DFT results

Compound  Case  Method  Highest occupied level relative to vacuum on the atom side [eV]  Lowest unoccupied eigenvalue aligned to the electrostatic vacuum potential on the atom's side [eV]
one copper atom on an unsupported, defect-free monolayer of 1H-MoSe₂  adsorption site, 81-atom periodic sheet  r2SCAN+rVV10  -4.27  -3.96